Simulation summary

## ZrTi2C3 (P-3m1), neutral C vacancy (next to 6 Ti), 24-atom cell
PBE results
average DOS within approximately ±0.4 eV of the Fermi level: 0.254 states/eV per atom

## TaWC$_{2}$ (Pmm2, No. 25)
PBEsol results
average DOS within approximately ±0.4 eV of the Fermi level: 0.539 states/eV per atom